{"compound": "LaCuCoGe2", "space_group": "No. 119", "method": "DFT-PBEsol", "volume [Å³ per atom]": 17.2}
{"compound": "ordered Mg0.5Zn0.5Te", "space_group": "No. 156", "system": "(11-20) biaxial strain, ε = +3%", "method": "DFT-PBEsol", "lowest optical phonon at the zone centre (negative if imaginary) [cm⁻¹]": 40.88}